Formula  Symmetry  Method  Result
FeSbF8  Cmme  GGA-PBE  volume 18 Å^3/atom
lutetium copper molybdenum oxide (LuCuMo2O8)  P-1  r²SCAN  density 6.23 g cm⁻³; formation energy ΔE_cp relative to the most competing phases 27 meV/atom; cohesion energy 5.79 eV atom⁻¹
cesium zirconium chloride (CsZrCl3)  P-6m2  r²SCAN  enthalpy of formation -2.0 eV atom⁻¹
cesium aluminum fluoride (CsAl2F6)  R-3m  r²SCAN  total magnetic moment per atom 0.0 Bohr magnetons per atom
KInO2  R-3m  r²SCAN  volume 14 Å^3/atom
AgBiPo2  Pnma  r²SCAN+rVV10  total magnetic moment per atom 0.0 Bohr magnetons per atom
BaSiH2  P21/m  HSE  calculated smallest direct gap 0.69 eV; density 3.83 g cm⁻³; formation energy ΔE_cp relative to the most competing phases 31 meV/atom
potassium zirconium selenide (K2ZrSe3)  C2/m  GGA-PBE  volume 29 Å^3/atom